Calculated properties

At the r²SCAN+rVV10 level, GeSe2 (P42/nmc) shows an incompressibility of 25 GPa. At the r2SCAN level, Al4Ir5Si2 (P-3m1) shows an incompressibility of 233 GPa. At the r²SCAN+rVV10 level, ordered MgIn0.5Ga0.5I3 (P2_1/m) shows an incompressibility of 17 GPa. At the r2SCAN level, Pt20Co10BP4 (P4/m) shows an incompressibility of 224 GPa. At the r2SCAN level, GaZn2Sr2LiN4 (Cm) shows an incompressibility of 105 GPa. At the r2SCAN level, Al16Re16Si15As (P4mm) shows an incompressibility of 222 GPa. According to r2SCAN, CuGeSi3As3 (Pmn2_1) has an incompressibility of 81 GPa. At the r2SCAN level, TiCuSn (P63mc) shows an incompressibility of 102 GPa. According to r2SCAN, Ni2SiTe (R3m) has an incompressibility of 78 GPa. At the PBEsol level, CuCoLaSrGe2N2 (Pmm2) shows an incompressibility of 119 GPa. At the r²SCAN+rVV10 level, GaZnGeN3 (Cc) shows an incompressibility of 192 GPa. According to r²SCAN+U, FeGaAs2O8 (P3_221) has an incompressibility of 31 GPa. According to r2SCAN, Sn5Zn12Si7N24 (P1) has an incompressibility of 183 GPa. According to r2SCAN, Ti4Zn3SrO12 (Im-3) has an incompressibility of 219 GPa. According to r2SCAN, MAB phase manganese aluminium boride has an incompressibility of 137 GPa. According to r²SCAN+rVV10, PaCl5 (C2/c) has an incompressibility of 13 GPa. At the r2SCAN level, RuCoTa2 (Fm-3m) shows an incompressibility of 239 GPa. At the r2SCAN level, CaBaRbTeO5F (P4/nmm) shows an incompressibility of 91 GPa. At the r²SCAN+rVV10 level, β-gallium monosulfide (P6_3/mmc) shows an incompressibility of 35 GPa. In the lab, GaS (P63/mmc) shows a bulk modulus of 37 GPa. At the r2SCAN level, NiNd2Ge3 (Imm2) shows an incompressibility of 91 GPa. At the r2SCAN level, GaFe11Y (P4/nmm) shows an incompressibility of 120 GPa. At the r2SCAN level, Cs2ZnGeS4 (C2) shows an incompressibility of 16 GPa. According to r²SCAN+rVV10, Tl2VO8As (Amm2) has an incompressibility of 65 GPa. According to r2SCAN, AlFe5Si4 (P4/mmm) has an incompressibility of 258 GPa. According to r²SCAN+rVV10, Bi31TcAs16S31Cl (Pm) has an incompressibility of 38 GPa. At the r²SCAN+rVV10 level, CsSn3Se6 (P-31m) shows an incompressibility of 23 GPa. According to r²SCAN+rVV10, InGaN2 (Pna21) has an incompressibility of 170 GPa. According to r2SCAN, Ti9Sc4C11 (C2/m) has an incompressibility of 183 GPa. At the r2SCAN level, Pt5Ba (P6/mmm) shows an incompressibility of 165 GPa. At the r2SCAN level, Li4NaK27Si32 (R3) shows an incompressibility of 19 GPa. At the r2SCAN level, Mg5Rb2B4N8 (C2/c) shows an incompressibility of 53 GPa. At the r²SCAN+rVV10 level, SnSb2O8H2 (C2/m) shows an incompressibility of 102 GPa.